Simulation summary

- VFeRu [P-3m1]: r²SCAN unscreened plasma energy of free electrons 4.11 eV, least unscreened plasma energy over polarisations 3.99 eV, lowest plasmon 10.23 eV, sunlight absorbed by an opaque piece 38 %, daylight through a 10 nm film 12 %, width of hyperbolic range 0.00 eV
- ZnGeO₃ [#51]: r²SCAN calculated band gap 1.7 eV